Computed values

1. clean Ir(111), surface Ir atom (bonded to 9 Ir, and to O and Ru of the adsorbate; 0.1 Å above the adsorbate-free surface's top heavy atom) beside reacted RuO4 (split into O3Ru (on Ir) and O (on Ir)), coverage 0.98 per nm²: r²SCAN+rVV10 (remark: other products may be lower) minimum Ir–Ir bond length 2.69 Å, length of the longest iridium–iridium bond 2.85 Å, r(Ir_surf–O_ads) 2.07 Å, r(Ir_surf–Ru_ads) 2.57 Å